Simulation summary

We ran r2SCAN+rVV10 on Pca2₁ ZrO2 with 6.25% Ba on cation sites, compensated by vacancies on 3.12% of O sites (fully relaxed Zr30Ba2O62 supercell, one special quasi-random structure) and found that its average Z*_Born(Ba) is 2.85 e, its average Z*_Born(Zr) is 5.33 e and its average Z*_Born(O) is -2.67 e.
When the reaction O-H* + Ru(EtCp)(NC4H4) → O-Ru(EtCp)* + pyrrole (Ru(EtCp)(NC4H4) = (ethylcyclopentadienyl)(pyrrolyl)ruthenium) on a-Al2O3 (7.2 OH/nm²) (surface cell area 1.11 nm², p = 10 Pa) is calculated with transition-state theory on rev-vdW-DF2//r2SCAN+rVV10 (remark: this method missed its lab check on sticking probabilities; a lower path may exist; one patch of a glass that a learned potential made; the slab has a lower form), the Arrhenius activation energy of the surface reaction starting from the adsorbed state at 250 °C is 1.78 eV, the log10 k_fwd (k_fwd in s⁻¹, adsorbed reactant) at 250 °C is -3.3, the log k_b (base 10, backward reaction, s⁻¹) at 250 °C is 11.0 and the log10 of the reactive sticking probability at 250 °C is -5.9.
When the reaction O-H* + Hf(NMe2)4 → O-Hf(NMe2)3* + HNMe2 (Hf(NMe2)4 = tetrakis(dimethylamido)hafnium) at a full inhibitor layer of butanethiol (bound by BuSH + OH* → C4H9S* + H2O; 2.7 per nm²), less one molecule per cell, on a-TiO2 (4.1 OH/nm²) (A = 1.46 nm² per cell) is calculated with r2SCAN+rVV10 (remark: not checked against measurements; one patch of a glass that a learned potential made), the reaction energy with the products still adsorbed, referenced to the separated reactants is -2.62 eV and the overall reaction energy, separated reactants to separated products is -1.82 eV.
When an O atom (bonded to 2 Ga and 1 Zn; 2.99 Å from the defect) at an O vacancy (charge +2; the missing O was bonded to 1 In, 1 Ga and 2 Zn; nearest metals Zn at 2.2 Å, In at 2.5 Å, Ga at 2.7 Å, Zn at 3.0 Å and In at 3.5 Å) in amorphous phase of InGaZnO4 (3 K/ps quench) is calculated with HSE06 on r2SCAN geometries (remark: such values missed their lab check; a learned potential made the glass; includes a lasting rearrangement of the glass), the ¹⁷O quadrupole coupling constant (C_Q) is 4.61 MHz.